Computed values

Compound & Space group & Theory & Remark & Mixing energy relative to Cd5ZnP2As2 and Cd5ZnP2Bi2 in the Cmmm structure [meV per atom] \\
\hline
Cd5ZnP2BiAs & Amm2, no. 38 & PBE+D3 & doubtful: it includes the strain energy of another functional's geometry & -9.760 \\